| compound | symmetry | case | method | remark | result |
|---|---|---|---|---|---|
| gas-phase ion-pair formation e⁻ + BCl2(NMe2) → BCl(NMe2)⁺ + Cl⁻ + e⁻ | - | - | CCSD(T)//ωB97X-D3(BJ) | not checked against measurements | thermodynamic threshold energy at 0 K 8.03 eV |
| AlOs | Pm-3m | Al interstitial, near-⟨110⟩ Al-Al split interstitial on the Al site | PBEsol + dilute-defect thermodynamics with r²SCAN vibrations | not checked against measurements; uses lower magnetic states in which it wasn't relaxed | base-10 logarithm of the equilibrium number of defects per lattice site at 400 °C in the stoichiometric compound -40.5; log10 of the equilibrium defect concentration per lattice site at 400 °C with 0.2 at.% excess Al -38.2; log10 of the equilibrium defect concentration per lattice site at 400 °C with 0.2 at.% excess Os -42.7 |
| stack of SiO2 on the polar faces of Al0.25Ga0.75N | - | Al0.25Ga0.75N/SiO2 interface no. 2, Al0.25Ga0.75N (000-1) N-face | TASK | one small model of the interface; the same calculation in HSE06 missed its lab check | valence-band offset between Al0.25Ga0.75N and amorphous SiO2, positive when the Al0.25Ga0.75N VBM is higher 0.70 eV; ΔEC = EC(a-SiO2) − EC(Al0.25Ga0.75N) 4.12 eV |
| gas-phase dissociation ZnEt(NHtBu) → Zn(NHtBu) + C2H5 | - | - | B2GP-PLYP-D3(BJ)//ωB97X-D3(BJ) | not checked against measurements | 0 K bond dissociation energy 2.93 eV |
| the reaction Al(CH2CHCH2)(C2H5)* → Al(C2H5)* + CH2CHCH2* on Al/Ir-terminated IrAl(110) | - | - | optB88-vdW//rev-vdW-DF2 | this method puts whole depositions too far uphill | reaction energy with each species adsorbed separately -0.47 eV |
| bare Mo(110) slab | - | Mo(CO)6 adsorbed on a full inhibitor layer of butanal (bound by butanal → C4H7O* + ½ H2; 5.9 per nm²), less one molecule per cell,, 10 Pa gas pressure, 1.54 nm² cell | transition-state theory on r²SCAN+rVV10 | not checked against measurements; with estimated vibrations | log10(θ) at adsorption-desorption equilibrium for the intact molecule, 250 °C, reactions ignored -9.1 |
| HfZrO4 | Pc | interstitial O next to interstitial O, polar orthorhombic phase, Hf and Zr in alternate (001) planes, charge -1, spin 1/2, about C1 symmetry, nucleus: Hf with 8 O at 2.03 to 2.31 Å, 4.31 Å from the atom with the most spin | PBEsol on HSE06 geometries | this charge is never the stable one | atomic spin population (Voronoi partitioning) 0.019 electrons |
| subsurface oxygen occupying an interstitial position in Si-terminated tetragonal MoSi2(112) | - | most favorable subsurface site in the top 2.15 Å for the most weakly adsorbed atom at a coverage of 4.8 O atoms per nm² (4 per supercell), the rest left on the surface | rev-vdW-DF2 | - | frequency ν of the softest of the three localized O modes with the host held fixed 367 cm-1; wavenumber ν̃ of the second highest of three localised oxygen vibrations in a static lattice 481 cm-1; wavenumber ν̃ of the highest of three localised oxygen vibrations in a static lattice 626 cm-1 |